Simulation summary

Task: estimate the GGA-PBEsol result for WNb₂Si₃C₆ in P3m1, #156 (+6.75% [112̄0]/[0001] shear strain).
Answer: E_strain 6.662 meV/atom and shear stress 2.128 GPa

Q: What does MACE-MPA-0 (machine-learned potential) give for CuPtRh₆ in C2/m, #12?
A: The lowest zone-center optical phonon frequency (negative if imaginary) is 110.3 cm-1.